First-principles data

1. NaCl(100) with a KBr(110) overlayer: r2SCAN+rVV10 work of separation 0.260 J/m², shortest distance across 2.92 Å, interface dipole -0.389 eV